Computed values

tetragonal TaNb2Ir(101) surface in P4_2/mmc, terminated by a half layer of Nb, with TaNb beneath | r2SCAN meta-GGA | work function: 4.0 eV
MnPt7 in Fm-3m, (111) surface, ending in 4 Pt over MnPt3 | r2SCAN meta-GGA | work function: 5.6 eV
tetragonal LaNiSi(112) surface in I4_1md, Ni-terminated, with La beneath | r2SCAN meta-GGA | work function: 3.2 eV
orthorhombic InV2O5(001) surface in Cmcm, InO-terminated, with O beneath | r2SCAN meta-GGA | work function: 4.8 eV
orthorhombic NiIr2(001) surface in Immm, Ni-terminated, with Ir beneath | r2SCAN meta-GGA | work function: 4.5 eV
orthorhombic ScMgNi(021) surface in Cmcm, Sc-terminated, with MgNi beneath | r2SCAN meta-GGA | work function: 3.4 eV
rhombohedral Bi2Ge3Te6(01-15) surface in R3m, Ge-terminated, with Te, Te, Bi and Te beneath | r2SCAN+rVV10 | work function: 4.6 eV
monoclinic Au2InGa(100) surface in P2_1/m, terminated by 2 Au, with In beneath | r2SCAN meta-GGA | work function: 4.3 eV
monoclinic CaWB3(100) surface in P2_1/m, terminated by a half layer of B, with B beneath | r2SCAN meta-GGA | work function: 3.4 eV
Zr2ZnN in Cmcm, (010) surface, ending in Zn over Zr | r2SCAN meta-GGA | work function: 4.7 eV
Sn4As3 in R-3m, (0001) surface, ending in Sn over As | r2SCAN+rVV10 | work function: 4.6 eV
tetragonal BaPdPtSn2(001) surface in P4/nmm, terminated by a half layer of Ba, with Sn beneath | r2SCAN meta-GGA | work function: 2.0 eV
hexagonal ScZn2(10-11) surface in P6_3/mmc, Sc-terminated, with 2 Zn beneath | r2SCAN meta-GGA | work function: 3.8 eV
tetragonal TiAuGa2(111) surface in P4/mmm, TiAuGa2-terminated, with TiAuGa2 beneath | r2SCAN meta-GGA | work function: 4.4 eV
La3Ni2O6 in I4/mmm, (001) surface, ending in La over 2 O | r2SCAN meta-GGA | work function: 3.2 eV
Y6In2O in Fm-3m, (100) surface, ending in Y4O over Y2In2 | r2SCAN meta-GGA | work function: 3.3 eV
tetragonal Ba2PdO2F2(001) surface in I4/mmm, terminated by a half layer of F, with Ba beneath | r2SCAN meta-GGA | work function: 4.3 eV
Ti6Mn5Si in Pmmn, (010) surface, ending in 6 Ti over Mn5Si | r2SCAN meta-GGA | work function: 3.7 eV
rhombohedral Cu3MgFe2O8(01-12) surface in R-3m, terminated by a half layer of Fe, with Cu2O4 beneath | r2SCAN meta-GGA | work function: 6.0 eV
B2 YbAg(100) surface, Ag-terminated, with Yb beneath | r2SCAN meta-GGA | work function: 4.0 eV
L10 NbIr(001) surface, Nb-terminated, with Ir beneath | r2SCAN meta-GGA | work function: 4.8 eV
cubic Tb4FeGa12(110) surface in Im-3m, terminated by 2 Ga, with 2 Ga and Tb2FeGa2 beneath | r2SCAN meta-GGA | work function: 4.0 eV
monoclinic Sc2Si9B36C(20-1) surface in Cm, terminated by a half layer of Sc, with Si3B3C beneath | r2SCAN meta-GGA | work function: 4.4 eV
NiNb4S8 in P63/mmc, (0001) surface, ending in half a plane of Ni over 4 S | r2SCAN meta-GGA | work function: 5.2 eV